{"compound": "Y6WO12", "space_group": "R-3", "system": "-1.2% uniaxial strain along [0001]", "method": "DD-RSH-CAM", "calculated minimum direct energy gap [eV]": 6.066}
{"compound": "Ca3Ga2As4", "space_group": "C2/c", "method": "DFT-PBEsol", "calculated minimum direct energy gap [eV]": 0.627}
{"compound": "LaCoPoO6", "space_group": "P312, #149", "system": "+1.5% isotropic strain within the (0001) plane", "method": "HISS", "calculated minimum direct energy gap [eV]": 3.811}
{"compound": "wolframite-type gallium niobate", "method": "DFT (r2SCAN)", "calculated minimum direct energy gap [eV]": 3.717}
{"compound": "GaGeO3", "space_group": "P-31m", "method": "hybrid DFT (HSE06)", "calculated minimum direct energy gap [eV]": 3.857}
{"compound": "Li3PS4 (lithium thiophosphate)", "space_group": "P-43m, #215", "method": "DFT (r2SCAN)", "calculated minimum direct energy gap [eV]": 3.582}
{"compound": "Pb5S2Se3", "space_group": "I4/mmm", "system": "+1.5% biaxial strain in the (001) plane", "method": "hybrid DFT (HSE06)", "calculated minimum direct energy gap [eV]": 0.866, "energy relative to the unstrained structure [meV atom⁻¹]": 5.254, "⟨σ_∥⟩ (tension positive) [GPa]": 1.901}
{"compound": "Hf2TiSiO8", "space_group": "I-4m2, #119", "system": "pressurized to 3 GPa", "method": "DFT-PBEsol", "calculated minimum direct energy gap [eV]": 3.847}
{"compound": "KRb3Sr4Bi4", "space_group": "I4mm, #107", "system": "biaxially strained by +3.6% in the (001) plane, cell otherwise fixed", "method": "MN15", "calculated minimum direct energy gap [eV]": 1.887}
{"compound": "GaB4As4Sb", "space_group": "Imm2, #44", "system": "at the lattice parameters of GaB4P4Sb", "method": "HISS", "calculated minimum direct energy gap [eV]": 0.704}
{"compound": "LiRbS", "space_group": "P4_2/mmc, #131", "method": "DFT (LDA)", "calculated minimum direct energy gap [eV]": 1.847}
{"compound": "Tl2HgSiSe4", "space_group": "I-42m, #121", "system": "pressurized to 1 GPa", "method": "hybrid DFT (HSE06)", "calculated minimum direct energy gap [eV]": 1.364}
{"compound": "In3Al2GaSb6", "space_group": "P31m, #157", "system": "-0.75% isotropic strain within the (0001) plane", "method": "PBE0-1/3", "calculated minimum direct energy gap [eV]": 1.998, "energy relative to the unstrained structure [meV atom⁻¹]": 1.329, "⟨σ_∥⟩ (tension positive) [GPa]": -0.907}
{"compound": "Ag2CO3", "space_group": "P21/m", "system": "+1.5% biaxial strain in the (010) plane, other dimensions held", "method": "hybrid DFT (HSE06)", "calculated minimum direct energy gap [eV]": 2.857, "energy relative to the unstrained structure [meV atom⁻¹]": 1.626, "⟨σ_∥⟩ (tension positive) [GPa]": 1.215}
{"compound": "InGa2AlO6", "space_group": "R-3, #148", "system": "pressurized to 10 GPa", "method": "hybrid DFT (HSE06)", "calculated minimum direct energy gap [eV]": 4.951}
{"compound": "ZrTiSe4", "space_group": "P2/m, #10", "system": "+1.5% isotropic strain within the (100) plane", "method": "MVS", "calculated minimum direct energy gap [eV]": 0.298}